DFT results

Compound & Case & Theory & Remark & Result \\
\hline
decomposition of adsorbed BHN(C(CH$_3$)(NCH$_3$))(CH$_3$) to adsorbed N,N'-dimethylacetamidinate and adsorbed BH over Co(0001) & Me-amd: N,N'-dimethylacetamidinate & RPBE//rev-vdW-DF2 & not checked against measurements & energy change of the surface reaction, each species adsorbed on its own 0.21 eV \\
amorphous SnO$_2$ network & reaction Sn-O + H2O → Sn-OH + H-O of one molecule with one Sn-O bond, for one representative 2.04 Å Sn–O bond, attacked Sn coordinated by 7 O, leaving O by 3 Sn, at 109° and 133° to the breaking bond & r2SCAN+rVV10 & this method missed its lab check on reaction energies; a learned potential made the glass; other bonds change too; the search is unsure in glasses with a metal & net reaction energy E$_{rxn}$ (reference: molecule in vacuum and empty glass matrix, negative values favorable) 0.94 eV \\
pristine AlN(10$\bar{1}$0) & etch step *NH2 + *NH → *N + NH3(g) (NH3 forming from NH2 and a neighbouring NH; once the site has reacted with 3 HBr), cell area 0.93 nm² & RPBE//r2SCAN+rVV10 & not checked against measurements; other bonds change too; the initial surface may have a lower form & reaction energy (to the separated products, at the best site found) 3.26 eV \\
the reaction SiBrN(CH3)2* → N(CH3)2* + SiBr* on Si-terminated HfSi(210) (axes b < c < a) & - & r2SCAN+rVV10//rev-vdW-DF2 & not checked against measurements & energy change of the surface reaction, each species adsorbed on its own 0.58 eV \\